First-principles data

low-density a-InGaZnO4 model with ρ = 5.24 g·cm⁻³, O atom (bonded to 1 In, 1 Ga and 2 Zn; to 2 In and 2 Zn without the defect; 2.26 Å from the defect) at an O vacancy (charge +2; the missing O was bonded to 2 Ga and 1 Zn; nearest metals Zn at 2.3 Å, Ga at 2.5 Å, Ga at 2.7 Å, In at 3.3 Å and Ga at 3.8 Å) / LAK on r2SCAN geometries (remark: such values missed their lab check; a learned potential made the glass; includes a lasting rearrangement of the glass) / NQCC C_Q for ¹⁷O: 2.02 MHz